Computed values

LaLi3As2 [#164], share: 5 by HSE06 with 5% exact exchange → band gap calculated using HSE06 with 5% Hartree–Fock exchange 0.57 eV